Q: What does PBEsol give for a Mn-for-Nb substitution (Mn_Nb) (site 2 of 2) in Al₄Nb₃C₆ in R3̄m, no. 166 (1-in-12 replacement) (remark: doubtful)?
A: The substitutional energy is 2.7 eV.

Q: What does HSE06 give for the VW₂ (001) surface in I4/mmm, no. 139 (d_slab = 9.2 Å)?
A: The electron work function is 4.4 eV.